Task: estimate the r²SCAN+rVV10 result for a gain peak (mostly the bend of OH bonded to Hf and Si) in the infrared difference spectrum (after less before, reacting groups only, field normal to the surface, 20 cm-1 line width) of the step Ge-O-H* + HfCl4 → Ge-O-HfCl3* + HCl (earlier: GeCl4 binds at O-H and loses Cl as HCl, then H2O replaces the grafted group's Cl with OH, releasing HCl (three times)) on α-cristobalite SiO2(101) surface with 4.9 single silanol groups per nm² (1.6 nm² supercell) (remark: not checked against measurements; the product may have lower forms).
Answer: infrared intensity gained (per cell, as that of one line of the same height) 110 km/mol